Calculated properties

PBEsol on HSE06 geometries predicts that a La–Y defect pair (LaZr–YZr) in m-zirconia (charge -1, spin 1/2, about C1 symmetry, nucleus: Zr with 7 O at 2.05 to 2.25 Å, 3.07 Å from the atom with the most spin) (remark: this charge is never the stable one; the isotropic part is numerically unsure by about 3 MHz; the isotropic part lacks core polarization) has an isotropic ⁹¹Zr hyperfine coupling a of 3.80 MHz. r2SCAN on HSE06 geometries gives Ag on Hf's site in HfZrO4 [Pc] (polar orthorhombic phase, Hf and Zr in alternate (001) planes, charge 0, spin 1/2, about C1 symmetry, nucleus: Zr with 7 O at 2.02 to 2.27 Å, 2.1 Å from the atom with the most spin) (remark: hardly checked against measurements for such a metal; the isotropic part is numerically unsure by about 3 MHz; the isotropic part lacks core polarization; in a test radical the isotropic part was over 25% off the all-electron value) an isotropic ⁹¹Zr hyperfine coupling a of 11.8 MHz.